When magnesium boronitride (Mg3BN3) (P4/mmm) (+2% axial strain along [001] at fixed cross-section) is calculated with vdW-DF3-opt1, the energy relative to the unstrained cell is 3.095 meV/atom and the uniaxial stress, positive in tension is 5.151 GPa.
We ran HSE06+D3 on BrFIIn (R3m) and found that its lowest optical phonon at the zone centre (negative if imaginary) is 40.01 cm⁻¹.